When a GaInSe$_2$Te monolayer of the α-In$_2$Se$_3$ structure type, stacked Se-Ga-Te-In-Se upward from the bottom (the polar form is the one with its fourfold metal below, uniform polarization reversal at fixed lattice) is calculated with DFT-LDA (remark: not checked against measurements; rough, as the gap is nearly or fully closed; the gap closes away from the polar form, so it's sensitive to the k-mesh), the switching barrier, polar → reversed form is 218.43 meV per 5-atom cell and the ΔE$_{sw}$ back from the reversed form is 5.13 meV per 5-atom cell. We ran DFT-LDA on Al$_2$Se$_2$Te monolayer, α-In$_2$Se$_3$ structure, selenium-aluminum-tellurium-aluminum-selenium from the bottom (uniform polarization reversal at fixed lattice) (remark: not checked against measurements; the gap closes away from the polar form, so it's sensitive to the k-mesh) and found that its polarization switching barrier is 29.00 meV per 5-atom cell.